GeSiO₄ in Cmmm, +2% uniaxial strain along [100] | GLLB-SC | theoretical electronic band gap 5.42 eV
PdCu7In4 in P-3m1 | AM05 | formation energy -0.05 eV per atom
Janus SnSSe in P3m1 | PBE+D3(BJ) | lowest zone-center optical phonon frequency (negative if imaginary) 143.7 cm-1
WMoS₄ in P6̄m2 | rev-vdW-DF2 | formation energy -1.00 eV per atom
Mg₂Zn₃O₅ in I4̄m2 | SevenNet-0 (machine-learned potential) | C44 67.13 GPa | VRH Poisson's ratio 0.350 | longitudinal wave velocity of the polycrystalline aggregate 6.359 km s⁻¹ | polycrystalline transverse sound velocity 3.055 km s⁻¹ | Debye temperature from elastic constants 442.2 K
Ru5Rh in Pmm2 | PBE | mean atomic volume 13.8 Å^3/atom
hexagonal perovskite rubidium nickel chloride, -0.75% biaxial strain in the (0001) plane | r2SCAN | lowest zone-center optical phonon frequency (negative if imaginary) 43.98 cm-1
Pb₂HfSnO₆ in Amm2 | MACE-MPA-0+D3(BJ) (machine-learned potential) (remark: without LO-TO splitting) | highest-frequency Γ mode without LO–TO splitting 744 cm-1
SiGe in R-3m, +1.5% uniaxial strain along [0001], other dimensions held | r2SCAN | theoretical Eg (direct) 1.361 eV
TaTi3Si3Ge in Pmm2 | MACE-MPA-0 (machine-learned potential) | lowest zone-center optical phonon frequency (negative if imaginary) -61.87 cm-1
Tl4As3 in R-3m | MS2 | mean atomic volume 25.3 Å^3/atom
In₄Ga₄SSe₇ in P3m1 | PBEsol+D3 | theoretical electronic band gap 0.46 eV